Q: What does r2SCAN+SOC give for AuAg3In (space group R3m, #160)?
A: The DOS within ~0.2 eV of EF is 0.275 states/eV per atom.

Q: What does r2SCAN meta-GGA give for BeCdSnSiP4 (space group I-4, #82)?
A: The θD^el is 412.7 K.

Task: estimate the DFT (PBEsol) result for a neutral copper vacancy defect in Co2NiCu (space group P3m1, #156) (36-site supercell) (remark: doubtful).
Answer: total magnetic moment per cell 33.78 μ_B

Task: estimate the rVV10 result for an aluminum substitutional on platinum in SnPtSe4 (space group P-3m1, #164) (Al doping level: 12.5%).
Answer: DOS within ~0.4 eV of EF 0.216 states/eV per atom

Q: What does r2SCAN meta-GGA give for N substituting for Se (site 1 of 5) in a sheet of Hf3TiS3Se5 (1 in 15) (remark: doubtful)?
A: The WF is 6.27 eV.

Q: What does SevenNet-0 (machine-learned potential) give for a silver substitutional on copper in Mo6IrCu (space group Pm-3, #200) (1/4 substitution)?
A: The ΔE_sub is 0.73 eV.

Q: What does r2SCAN+D3(BJ)-ATM give for CaCu2Al (10-10) (space group P63/mmc, #194) (10.9 Å thick)?
A: The WF is 3.22 eV.

Q: What does DFT-LDA give for the (11-20) surface of Mg2Zn3STe4 (space group R3m) (4.3 Å film)?
A: The specific surface energy is 0.44 J/m².

Q: What does PBEsol+DMFT give for neutral antisite rhenium on the niobium sublattice (site 2 of 2) in Nb2WReSe8 (space group Pmm2, #25) (24-site supercell)?
A: The largest screened d-shell local moment in the paramagnetic phase is 0.187 μ_B and the maximum short-time (τ = 0) d-shell moment is 1.701 μ_B.

Task: estimate the rVV10 result for an antimony substitutional on selenium in Pb2Cd2S3Se (space group R-3m, #166) (1/4 substitution) (remark: doubtful: it includes the strain energy of another functional's geometry).
Answer: ΔE_sub 2.27 eV

Q: What does PET-MAD-S 1.6 (machine-learned potential) give for AgHg2InSeS3 (space group Cm)?
A: The G_VRH is 12.62 GPa, the Young's modulus (Voigt–Reuss–Hill average) is 34.74 GPa, the highest zone-center phonon frequency of the computed cell is 299.2 cm⁻¹, the mixing energy relative to AgHg2InS4 and AgHg2InSe4 in the I-42m structure is -0.083 meV atom⁻¹, the Poisson's ratio νH in the Hill approximation is 0.377 and the longitudinal wave speed cL in a polycrystal is 3.168 km s⁻¹.

Task: estimate the DFT (PBEsol) result for a neutral tellurium vacancy defect (next to 4 Sc) in CsSc3Cu2Te6 (space group C2/m, #12) (36-site supercell) (remark: doubtful: the moment doesn't fit the electron count, so bands are partly filled on this k-mesh).
Answer: total magnetic moment per cell 1.168 μ_B and largest single-site spin moment (m_max) 0.119 μ_B

Q: What does MS1 give for CaCo2Sn2 (space group I4/mmm)?
A: The DOS within ~0.2 eV of EF is 0.378 states/eV per atom.

Task: estimate the SCAN+rVV10 result for Ba3CaLa2Nb2O12 (space group Pm, #6) (remark: doubtful).
Answer: electron effective mass m* 1.04 m₀

Task: estimate the TASK result for a carbon substitutional on nitrogen (site 6 of 8) in Ga2AlB5N8 (space group R3m, #160) (C doping level: 3.12%) (remark: doubtful).
Answer: total magnetic moment per cell 1.013 μ_B

Task: estimate the DFT-LDA result for Ag (311) (4.9 Å thick).
Answer: WF 4.72 eV
Experimentally, Ag (Fm-3m) has a work function of 4.3 eV (approximate).

Q: What does HSE06 hybrid DFT give for a beryllium substitutional on gallium in AgGaTe2 (space group I-42d, #122) (1/8 substitution) (remark: doubtful: it includes the strain energy of another functional's geometry)?
A: The ΔE_sub is 0.95 eV.

Q: What does HSE06 hybrid DFT give for the (100) surface of Rb2VCl3F (space group Immm) (6.3 Å film) (remark: not the ground state)?
A: The specific surface energy is 0.30 J/m².

Q: What does DFT (PBEsol) give for CaCu4Al7Pb (space group P1) (far pair) (remark: doubtful: the reference from which the result counts may be unsound)?
A: The defect pairing energy (negative when pairing is favourable) is 0.147 eV.

Task: estimate the MS0 result for CdAl4AsP3S (space group Pm, #6).
Answer: photon energy at which the absorption coefficient reaches 10 μm⁻¹ 3.692 eV, reflectivity R(λ = 589 nm) 22.62 %, index of refraction at 589 nm 2.814, k (589 nm) 0.000, index of refraction at 193 nm 2.003 and k (193 nm) 2.633

Q: What does r2SCAN meta-GGA give for BaAuAl2Ge (100) (space group I4mm, #107) (11.1 Å thick)?
A: The calculated energy band gap is 0.00 eV.

Task: estimate the HSE06+BSE result for the (001) surface of Mg2ZnO3 (space group P4/nmm) (12.7 Å film).
Answer: Eb (lowest direct exciton) 0.772 eV and lowest bright exciton energy 3.454 eV

Task: estimate the mBEEF result for KTlCl2 (11-20) (space group R3m, #160) (4.3 Å thick).
Answer: ionisation energy 5.99 eV

Task: estimate the r2SCAN+rVV10 result for Cr substituting for Mo (site 2 of 3) in TiMo3S2Se6 (space group P3m1) (1 in 12).
Answer: DOS within ~0.4 eV of EF 0.127 states/eV per atom